Calculated properties

crystal & symmetry & method & result \\
\hline
Zn₃WN₄ & I-42m, #121 & PBEsol+U & electron effective mass m* 0.61 m₀ \\
ZrTi5Sn2 & I4/mmm & HISS & volume 19 Å3/atom \\